| Formula | Space group | Case | Theory | Theoretical electronic gap between occupied and empty levels [eV] |
|---|---|---|---|---|
| KGaH (potassium gallium hydride) | C2/m | Ba_K, 1-in-24 replacement | r²SCAN+D4 | 0.000 |
| Ga₁₆BiSe₁₅ (gallium bismuth selenide) | P3m1 | - | r²SCAN0 | 0.000 |